Calculated properties

r2SCAN predicts that Au3Pt (P6_3/mmc) (element: Pt) has an avg. screening shift (Pt 4f7/2) of 0.47 eV.